First-principles data

When Si3Ge (P-4m2) with Bi on 1.04% of the Si sites (3.8×10²⁰ cm⁻³) (ordered alloy, periodic array of neutral dopants, site beside 2 Si and 2 Ge, at the undoped r2SCAN lattice, site symmetry mm2, no spin-orbit coupling) is calculated with TASK on r2SCAN geometries (remark: not checked against measurements; another form is close in energy, and other methods may prefer it), the band velocity relative to the undoped band's (corrected for the array's band folding, at the Fermi surface) is 0.96, the spectral weight kept by the unfolded band (at the Fermi surface) is 92 %, the share of the band on Bi (at the Fermi surface) is 3.3 % and the share of the band on the replaced atom before doping (at the Fermi surface) is 0.7 %.

When Cd-substituted InAlP2 (P-4m2, 3.12% of Al atoms replaced, dopant density 3.4×10²⁰ cm⁻³) (ordered alloy, neutral dopants in a periodic supercell, undoped r2SCAN lattice parameters, without SOC) is calculated with LAK on r2SCAN geometries (remark: not checked against measurements), the band velocity relative to the undoped band's (corrected for the array's band folding, at the Fermi surface) is 0.94, the spectral weight kept by the unfolded band (at the Fermi surface) is 72 %, the share of the band on Cd (at the Fermi surface) is 3.5 % and the share of the band on the replaced atom before doping (at the Fermi surface) is 0.2 %.

When GaSb (F-43m) with Sc on 3.12% of the Ga sites (5.5×10²⁰ cm⁻³) (periodic array of neutral dopants, at the undoped r2SCAN+rVV10 lattice, no spin-orbit coupling) is calculated with DFT (r2SCAN) (remark: not checked against measurements), the band velocity relative to the undoped band's (corrected for the array's band folding, conduction band, at the level that one electron per dopant would reach) is 0.87, the spectral weight kept by the unfolded band (conduction band, at the level that one electron per dopant would reach) is 78 %, the share of the band on Sc (conduction band, at the level that one electron per dopant would reach) is 7.9 % and the share of the band on the replaced atom before doping (conduction band, at the level that one electron per dopant would reach) is 1.5 %.

We ran LAK on r2SCAN geometries on heavily doped InSb (F-43m) with 3.12% substitution of In by Al ([Al] = 4.5×10²⁰ cm⁻³) (neutral dopant repeated periodically, cell clamped at the dopant-free r2SCAN+rVV10 lattice, SO coupling ignored) (remark: not checked against measurements) and found that its band velocity relative to the undoped band's (corrected for the array's band folding, conduction band, at the level that one electron per dopant would reach) is 0.99, its spectral weight kept by the unfolded band (conduction band, at the level that one electron per dopant would reach) is 99 %, its share of the band on Al (conduction band, at the level that one electron per dopant would reach) is 1.1 % and its share of the band on the replaced atom before doping (conduction band, at the level that one electron per dopant would reach) is 1.6 %.